Computed values

compound  symmetry  case  theory  remark  result
Th substituting for Ir at the Σ5 (210)[001] symmetric tilt grain boundary in fcc Ir  -  one Th atom per 0.17 nm² of boundary, pulled along its normal at 0 K with the lateral lattice held, 30-site bicrystal 3.9 Å across at its narrowest with boundaries 13 Å apart, strain counted from the clean bicrystal's length, tension positive  DFT (PBEsol)  -  normal stress (at 16.5% strain) 25.2 GPa; normal stress (at 17.25% strain) 22.4 GPa; normal stress (at 18% strain) 19.3 GPa
amorphous SiO2 with 4.1 OH per nm²  -  (2,4-dimethylpentadienyl)(ethylcyclopentadienyl)ruthenium adsorbed on a full inhibitor layer of trimethoxy(propyl)silane (bound by Si(nPr)(OMe)3 + H* → SiC5H13O2* + CH4O; 2.8 per nm²), less one molecule per cell,, 1.45 nm² cell  HSE06-D3(BJ)//r2SCAN+rVV10  not checked against measurements; one patch of a glass that a learned potential made; the slab has a lower form  molecular adsorption energy (negative if bound) -0.93 eV
an isolated pair of neutral Be and Al atoms  -  lowest electronic state found, positive if the Al end is positive  scalar-relativistic r2SCAN  -  dipole moment (0.6 Å apart) 0.24 D; dipole moment (0.7 Å apart) 0.28 D; dipole moment (0.8 Å apart) 0.32 D; dipole moment (0.9 Å apart) 0.41 D; dipole moment (1 Å apart) 0.51 D; dipole moment (1.1 Å apart) 0.57 D
the reaction HCl* → Cl* + H* on Si-terminated tetragonal MoSi2(112) precovered with 4.8 Cl per nm²  -  1.24 nm² cell  rev-vdW-DF2  this method missed its lab check on clean surfaces' barriers; the surface itself rearranges; the layer rearranges into a higher form than its reference, and a lower one may exist  activation barrier from the adsorbed reactant 0.53 eV; reverse activation barrier from the separately adsorbed products 1.43 eV; energy of the transition state relative to the gas-phase reactant 0.30 eV; energy of the transition state less that on the clean surface, both relative to the gas 0.36 eV
amorphous In-Zn mixed oxide with a molar In-to-Zn ratio of 5:1  -  O atom (bonded to 4 In; 2.27 Å from the defect) at an O vacancy holding two H (charge +2; as one H on metal and a hydroxyl; the missing O was bonded to 4 In and 1 Zn; nearest metals Zn at 2.0 Å, In at 2.3 Å, In at 2.6 Å, In at 2.7 Å and In at 2.8 Å)  r2SCAN meta-GGA  not checked against measurements; a learned potential made the glass; without the cell's charged background, about 0.2 eV higher per unit of positive charge; with the core hole its sign may differ  initial-state O 1s binding-energy shift (relative to its element's mean in the defect-free film) 0.51 eV; initial-state O 1s binding-energy shift (relative to the same atom without the defect) 0.18 eV
AsH3 on the bare (010) surface of orthorhombic NiSi (Pnma, b the shortest lattice parameter)  -  intact molecule, surface coverage 0.89 nm^-2  r2SCAN+rVV10  not checked against measurements; the thin slab distorts; the surface is metastable, as it has a lower form; at best metastable, as a reacted form is lower in r2SCAN+rVV10  adsorption energy (negative if bound) -0.99 eV
isolated W adatom on single-layer MoSe2  -  -  DFT (PBEsol)  the same calculation in r2SCAN+rVV10 missed its lab check on metal adatoms; the adatom is metastable, as it's lower once it enters or rearranges the surface  adsorption energy from the free atom (negative if bound) -1.944 eV
calcium diantimonide (CaSb2)  P2_1/m, No. 11  r2SCAN-relaxed structure, b < a < c  HSE06 + Boltzmann transport with a constant mean free path  the same calculation in r2SCAN missed its lab check; without dispersion, so weakly bound layers or chains may lie too far apart; a component's sign depends on the scattering that is assumed; so anisotropic that a polycrystal's value can lie far from the mean  ordinary weak-field Hall coefficient at 295 K (negative if electron-like) (averaged over directions) 5.06 ×10⁻¹⁰ m³/C
HZO (HfZrO4)  Pc, No. 7  rhodium-on-hafnium substitution, ordered phase of the alloy, minimum-energy defect configuration at each q  HSE06 hybrid DFT  the supercell may bias an open shell's anisotropy; not checked against measurements  change in formation energy at a hydrostatic volume change of -1.5% (charge 0) -17 meV; change in formation energy at a hydrostatic volume change of +1.5% (charge 0) 4 meV; change in formation energy at -2% biaxial strain in the (001) plane (charge 0) -57 meV; change in formation energy at +2% biaxial strain in the (001) plane (charge 0) -37 meV; change in formation energy at -1% strain under uniaxial stress along [100] (charge 0) 21 meV; change in formation energy at +1% strain under uniaxial stress along [100] (charge 0) -35 meV
Y-doped InGaZnO4 (R3m, 25% of Ga sites substituted, 3.1×10²¹ cm⁻³)  -  periodically doped crystal, Ga and Zn segregated by layer, neutral dopants, cell held at the pristine r2SCAN size and shape, no spin-orbit interaction  LAK on r2SCAN geometries  not checked against measurements  shift of the valence band edge on doping (aligned at the host's cores) 0.014 eV; spectral weight kept by the valence band edge 94 %; share of the valence band edge on Y 0.6 %; shift of the conduction band edge on doping (aligned at the host's cores) 0.197 eV; spectral weight kept by the conduction band edge 88 %; share of the conduction band edge on Y 3.1 %
the gas-phase reaction Sr(OH)2 → Sr(OH) + OH  -  -  r2SCAN-D4//PBE0-D3(BJ)  not checked against measurements  bond dissociation enthalpy at 298 K 425.5 kJ/mol
palladium monosilicide (PdSi)  Pnma, No. 62  hop of a host Si atom into an adjacent Si vacancy, jump vector (0.15, -0.5, -0.5) in fractional coordinates, jump length 3.61 Å  RPBE + a wind-force scattering model  the same calculation in r2SCAN missed its lab check; its sign is often wrong in transition metals  electron-wind coefficient K, the wind's effective charge times the resistivity (negative if pushed along the electron flow) (current along the jump) -127 μΩ cm
Hf0.5Zr0.5O2:(Ca,Nb) in the polar Pca2₁ phase, on 6.25% and 12.5% of cation sites respectively  -  fully relaxed at zero stress, one Hf13Zr13Nb4Ca2O64 special quasirandom structure, uniform switching path that exchanges the polar and spacer layers  HSE06 on r2SCAN+rVV10 geometries  not checked against measurements  switching barrier 46.1 meV per formula unit
the gas-phase dissociative electron attachment e⁻ + Ir(OAc) → Ir + OAc⁻  -  -  B2GP-PLYP-D3(BJ)//ωB97X-D3(BJ)  not checked against measurements; a ground state's spin is unsure  thermochemical threshold energy at 0 K -0.10 eV
HfO2:(Al,Nb) in the polar Pca2₁ phase, on 12.5% and 12.5% of cation sites respectively  -  no applied stress, one quasirandom Hf24Al4Nb4O64 supercell, single-domain homogeneous reversal by way of the T phase (P4_2/nmc)  HSE06 on r2SCAN+rVV10 geometries  not checked against measurements; the tetragonal structure is distorted  switching barrier 15.7 meV per formula unit
4H-SiC  P63mc  interstitial Co, 4H polytype, charge 0, spin 1/2, about Cs symmetry  r2SCAN on HSE06 geometries  this charge is never the stable one  net spin on all the C atoms 0.24 electrons; net spin on all the Co atoms 0.74 electrons; net spin on all the Si atoms 0.02 electrons
Al  Fm-3m  under a constant hydrostatic pressure of 4 GPa, in tension along [111], other stresses relaxed, stress and strain counted from the hydrostatic state  r2SCAN meta-GGA  -  stiffness of the softest long-wavelength acoustic wave (at 12.5% tensile strain) 15.3 GPa; stiffness of the softest long-wavelength acoustic wave (at 15% tensile strain) 10.3 GPa
amorphous mixed oxide of indium, gallium and zinc in the atomic proportions 5:1:6  -  O atom (bonded to 1 In and 3 Zn at 1.96 to 2.15 Å), defect-free quenched configuration #1  r2SCAN with semicore states  such values missed their lab check; a learned potential made the glass  quadrupole coupling C_Q of ¹⁷O 3.26 MHz
a vacancy of S beside a vacancy of S across the layer in free-standing monolayer 1T-PtS2  -  -  HSE06 hybrid DFT  such values missed their lab check  transition level above valence band (+1/0) 0.71 eV; transition level below conduction band (+1/0) 1.97 eV; transition level relative to the vacuum level (+1/0) -6.30 eV; transition level above valence band (0/-1) 1.85 eV; transition level below conduction band (0/-1) 0.84 eV; transition level relative to the vacuum level (0/-1) -5.17 eV
reaction Cu(P(CH3)3)(acac)* + O* → Cu(CH3C(O)CHC(CH2)O)(P(CH3)3)* + OH* on Cu(111)  -  acac: acetylacetonate  harmonic transition-state theory on optB88-vdW//rev-vdW-DF2  the same calculation in rev-vdW-DF2 missed its lab check on barriers  log10 of the forward rate constant in s⁻¹ (200 °C, per site at unit coverages) 8.2; log10 of the forward rate constant in s⁻¹ (300 °C, per site at unit coverages) 8.9; log10 of the forward rate constant in s⁻¹ (400 °C, per site at unit coverages) 9.3; log10 of the backward rate constant in s⁻¹ (300 °C, per site at unit coverages) 7.9
gaseous BCl3  -  name: boron trichloride  ωB97M-V//ωB97X-D3(BJ)  -  vertical ionization energy 11.64 eV; adiabatic ionization energy 11.41 eV
*Ta(CH3)3Cl2 + *SiH3 → *Ta(CH3)3Cl + *SiH3Cl on Si-terminated TaSi2(10-12)  -  -  RPBE//rev-vdW-DF2  further bonds break past the saddle  activation barrier from the separately adsorbed reactants 1.29 eV
F_i defect in amorphous In-Ga-Zn oxide, cation ratio In:Ga:Zn = 1:1:2  -  site of a threefold-coordinated fluoride anion at charge -1, F bound to Zn at 2.05 and 2.36 Å and In at 2.53 Å, E_F at the bottom of the conduction band, ½F2 reference  r2SCAN meta-GGA  a learned potential made the glass; not checked against measurements; one site in one model  formation energy (charge -1) -3.08 eV
amorphous SiO2 capped with amorphous HfO2  -  O atom (bonded to 1 Si at 1.63 Å and 1 Ti at 1.78 Å with an angle of 170°; bonded to the added Ti; 0.6 Å into the amorphous SiO2 from the interface) at Ti on Hf's site (charge 0; 0.4 Å into the amorphous HfO2 from the interface) in a stack  r2SCAN ΔSCF on HSE06 geometries  atoms' shifts narrowly missed their lab check; one small model of the interface; includes this model's interface dipole  core-level O 1s binding-energy shift (relative to the mean line inside the amorphous HfO2 without the defect) 0.71 eV
Cu-Al compound CuAl  C2/m, No. 12  (110) facet, outer planes as cut: Al/Al/Al/Cu at depths of 0.0/0.5/0.9/1.4 Å, axes: 12.1 × 4.1 × 6.9 Å  optB88-vdW//rev-vdW-DF2  not checked against measurements; the surface reconstructs far from this termination  work function 4.37 eV
single gas-phase pair of neutral Co and Os atoms  -  energies in the center-of-mass system, classical scattering by the repulsive branch of the lowest state identified  scalar-relativistic MP2  not checked against measurements; less sure, as one determinant describes the pair poorly; far from CCSD(T), as second order isn't enough  momentum-transfer cross section (at 100 eV) 3.96 Å²
anatase titanium dioxide  I4_1/amd, No. 141  arsenic-on-oxygen substitution  r2SCAN meta-GGA  -  distance from the As atom to its nearest neighbour, O (charge +7) 1.73 Å; displacement of the As atom from the lattice site (charge +7) 1.88 Å; distance from the As atom to its nearest neighbour, O (charge +5) 1.79 Å; displacement of the As atom from the lattice site (charge +5) 2.15 Å; distance from the As atom to its nearest neighbour, Ti (charge -1) 2.32 Å; displacement of the As atom from the lattice site (charge -1) 0.87 Å
gas-phase electron-impact dissociative ionization e + RuO4 → RuO3⁺ + O + 2e  -  -  r2SCAN-D4//ωB97X-D3(BJ)  not checked against measurements; the double hybrid and the other functionals disagree  thermochemical threshold energy at 0 K 15.13 eV
H-transfer step from adsorbed AlH2Br to the W(110) surface, AlH2Br* → AlHBr* + H*  -  -  r2SCAN+rVV10//rev-vdW-DF2  the same calculation in rev-vdW-DF2 missed its lab check  activation barrier from the adsorbed reactant 0.01 eV; energy of the transition state relative to the gas-phase reactant -3.88 eV
hydroxylated α-Al2O3(0001) (15.3 bridging OH/nm²)  -  band of the O-H stretch of hydrogen-bonded OH bonded to two Al (2 modes per cell) at the reacting site before the step O-H* + HfI4 → O-HfI3* + HI, simulation cell of 1.4 nm²  r2SCAN+rVV10  -  mean length of the stretching bonds 0.973 Å; Cartesian force constant between the bond's two atoms (along the bond) 43.7 eV/Å²; hydrogen-bond length from H to O 2.08 Å
free-standing (101) slab of polar orthorhombic (Pca21) HfO2 with 12 cation layers  -  c-axis polarization, per 36 Å² cell: 1 extra F⁻ on the positive side, 1 F in place of O on the negative side  r2SCAN on r2SCAN+rVV10 geometries  not checked against measurements  surface energy (mean of both faces, relative to the crystal and free HF and H2O at 0 K) 1.13 J/m2; energy relative to the bulk monoclinic (P21/c) phase and free HF and H2O at 0 K 275.6 meV per cation; energy of the crystal that it was cut from relative to the bulk monoclinic (P21/c) phase 61.7 meV per cation; energy change from the bare film (per pair of charges put on the faces, taking up HF and giving off H2O, negative if favorable) -5.010 eV; vacuum level at the polarization's positive face minus that at its negative face -0.41 eV
gas-phase dissociative electron attachment e⁻ + Cu(hfac)(vtms) → Cu(vtms) + hfac⁻  -  hfac: hexafluoroacetylacetonato, vtms: vinyltrimethylsilane  PBE0-D3(BJ)//ωB97X-D3(BJ)  not checked against measurements  thermochemical threshold energy at 0 K 1.12 eV